Calculated properties

At the transition-state theory on rev-vdW-DF2//r2SCAN+rVV10 level, the reaction Mo(CO)6 → Mo(CO)5* + CO* at a full inhibitor layer of 1,2,4-triazole (bound by triazole → C2H3N3*; 2.6 per nm²) on clean molybdenum (110) surface (at a gas pressure of 10 Pa, in a 1.54 nm² simulation cell) (remark: not checked against measurements; from a constrained structure, not a true saddle; other bonds change too; the inhibitors move aside, over an unknown barrier; the top may be a constrained point on the way into the layer; with estimated vibrations) shows a log10 of the net rate per site in s⁻¹, ignoring competing reactions (150 °C) of 1.0, a log10 of the net rate per site in s⁻¹, ignoring competing reactions (250 °C) of 0.5 and a log10 of the net rate per site in s⁻¹, ignoring competing reactions (350 °C) of -0.3.
According to transition-state theory on optB88-vdW//r2SCAN+rVV10, the reaction MoF6 → MoF5* + F* at a full inhibitor layer of (dimethylamino)trimethylsilane (bound by SiMe3(NMe2) + H* → SiC3H9* + C2H7N; 2.8 per nm²), less one molecule per cell, on a-SiO2 slab with 4.1 surface OH per nm² (at a gas pressure of 10 Pa, in a 1.45 nm² simulation cell) (remark: not checked against measurements; an unconfirmed saddle; one patch of a glass that a learned potential made; the product can fall back, so it assumes a further step that takes 1 s; the slab has a lower form; with estimated vibrations) has a log10 of the net rate per site in s⁻¹, ignoring competing reactions (250 °C) of -6.4, a log10 of the net rate per site in s⁻¹, ignoring competing reactions (400 °C) of -7.9 and a log10 of the net rate per site in s⁻¹, ignoring competing reactions (550 °C) of -8.9.
According to transition-state theory on rev-vdW-DF2//r2SCAN+rVV10, the reaction O-[C4H12NSi]* + HfCpCl3 → O-Hf(C5H5)Cl2* + [C4H12NSi]Cl (HfCpCl3 = trichloro(cyclopentadienyl)hafnium) at a full inhibitor layer of bis(dimethylamino)dimethylsilane (bound by SiMe2(NMe2)2 + H* → SiC4H12N* + C2H7N; 1.7 per nm²), less one molecule per cell, on a-HfO2 slab with 6.7 surface OH per nm² (at a gas pressure of 10 Pa, in a 1.19 nm² simulation cell) (remark: not checked against measurements; one patch of a glass that a learned potential made; with estimated vibrations) has a log10 of the net rate per site in s⁻¹, ignoring competing reactions (150 °C) of -17.7, a log10 of the net rate per site in s⁻¹, ignoring competing reactions (250 °C) of -14.9 and a log10 of the net rate per site in s⁻¹, ignoring competing reactions (350 °C) of -12.9.
At the transition-state theory on HSE06-D3(BJ)//r2SCAN+rVV10 level, the reaction Ru(dmbd)(CO)3 → Ru(dmbd)(CO)2* + CO (Ru(dmbd)(CO)3 = tricarbonyl(2,3-dimethylbutadiene)ruthenium) on a-Al2O3 slab with 7.2 surface OH per nm² (at a gas pressure of 10 Pa, in a 1.11 nm² simulation cell) (remark: r2SCAN+rVV10 missed its lab check on sticking probabilities; one patch of a glass that a learned potential made; the slab has a lower form) shows a log10 of the net rate per site in s⁻¹, ignoring competing reactions (150 °C) of -9.4, a log10 of the net rate per site in s⁻¹, ignoring competing reactions (250 °C) of -7.9, a log10 of the net rate per site in s⁻¹, ignoring competing reactions (350 °C) of -6.9 and a log10 of the net rate per site in s⁻¹, ignoring competing reactions (450 °C) of -6.1.
At the transition-state theory on rev-vdW-DF2//r2SCAN+rVV10 level, the reaction [C2H5O]* + Ru(tmm)(CO)3 → [C2H5O]Ru(tmm)(CO)2* + CO (Ru(tmm)(CO)3 = tricarbonyl(trimethylenemethane)ruthenium) at a full inhibitor layer of ethanol (bound by EtOH + OH* → C2H5O* + H2O; 4.7 per nm²) on a-Ta2O5 slab with 4.7 surface OH per nm² (at a gas pressure of 10 Pa, in a 1.27 nm² simulation cell) (remark: not checked against measurements; from a constrained structure, not a true saddle; one patch of a glass that a learned potential made; the slab has a lower form; the true top may be higher; with estimated vibrations) shows a log10 of the net rate per site in s⁻¹, ignoring competing reactions (150 °C) of -22.8, a log10 of the net rate per site in s⁻¹, ignoring competing reactions (250 °C) of -18.6 and a log10 of the net rate per site in s⁻¹, ignoring competing reactions (350 °C) of -15.7.
According to transition-state theory on HSE06-D3(BJ)//r2SCAN+rVV10, the reaction N-H* + Ru(dmpd)2 → N-Ru(dmpd)* + Hdmpd (Ru(dmpd)2 = bis(2,4-dimethylpentadienyl)ruthenium) at a full inhibitor layer of acetic acid (bound by AcOH + NH2* → C2H3O2* + NH3; 4.3 per nm²) on NH2/NH-terminated amorphous Si3N4 (4.3 NH2/nm², 4.3 NH/nm²) (at a gas pressure of 10 Pa, in a 1.16 nm² simulation cell) (remark: not checked against measurements; a higher saddle may lie on the way; a spectator ligand has slipped on or left its metal; its edge-sharing tetrahedra may be unusually reactive; one patch of a glass that a learned potential made; the slab has a lower form; with estimated vibrations) has a log10 of the net rate per site in s⁻¹, ignoring competing reactions (150 °C) of -36.3, a log10 of the net rate per site in s⁻¹, ignoring competing reactions (250 °C) of -29.8 and a log10 of the net rate per site in s⁻¹, ignoring competing reactions (350 °C) of -25.3.
According to transition-state theory on optB88-vdW//r2SCAN+rVV10, the reaction Hf(NMe2)4 → Hf(NMe2)3* + NMe2* (Hf(NMe2)4 = tetrakis(dimethylamido)hafnium) at a full inhibitor layer of butylphosphonic acid (bound by BuPO3H2 → PC4H10O3* + ½ H2; 5.7 per nm²), less one molecule per cell, on clean ruthenium (0001) surface (at a gas pressure of 10 Pa, in a 1.57 nm² simulation cell) (remark: not checked against measurements; a surface atom is drawn up, over an unknown barrier; from a constrained structure, not a true saddle; the final products' energy is unknown; the reference layer relaxed to a lower form; with estimated vibrations) has a log10 of the net rate per site in s⁻¹, ignoring competing reactions (150 °C) of -72.3, a log10 of the net rate per site in s⁻¹, ignoring competing reactions (250 °C) of -59.7 and a log10 of the net rate per site in s⁻¹, ignoring competing reactions (350 °C) of -51.2.
According to transition-state theory on optB88-vdW//r2SCAN+rVV10, the reaction HfCl4 → HfCl3* + Cl* at a full inhibitor layer of tris(dimethylamino)(methyl)silane (bound by SiMe(NMe2)3 → SiC5H15N2* + C2H6N*; 1.3 per nm²), less one molecule per cell, on bare W(110) (1.48 nm² cell, gas at 10 Pa) (remark: not checked against measurements; the product can fall back, so it assumes a further step that takes 1 s; with estimated vibrations) has a log10 of the net rate per site in s⁻¹, ignoring competing reactions (150 °C) of -4.5, a log10 of the net rate per site in s⁻¹, ignoring competing reactions (250 °C) of -3.5 and a log10 of the net rate per site in s⁻¹, ignoring competing reactions (350 °C) of -2.9.